Pd4SnBi [F-43m], on the lattice of Ag4SnBi / HISS (remark: without LO-TO splitting) / highest optical phonon frequency at Γ: 194 1/cm
MoLuN3 [Cmcm] / rev-vdW-DF2 / calculated direct band gap: 0.843 eV
BiScS3 [R3c], uniaxially strained by +0.8% along [1-100] / PBEsol / calculated band gap Eg: 1.5 eV
In3BSb4 [I-42m] / PBEsol / lowest ω_opt(Γ) (< 0 if imaginary): 41.51 1/cm
Cu3AsTe4 [P-43m], at 0.5 GPa / HSE06 (remark: without LO-TO splitting) / highest optical phonon frequency at Γ: 203 1/cm
ZrSSe [P3m1] / rev-vdW-DF2 / calculated band gap Eg: 0.5 eV [experiment: ZrSSe (P-3m1): band gap = 1.46 eV (single crystal, n-type, approximate)]
Mo2LaB2N [I4/mmm] / BLYP / N(E) within ~0.2 eV of EF: 0.349 states/eV per atom
ScLuSe2BrCl [Pmm2] / r2SCAN+D3(BJ) (remark: without LO-TO splitting) / highest optical phonon frequency at Γ: 297 1/cm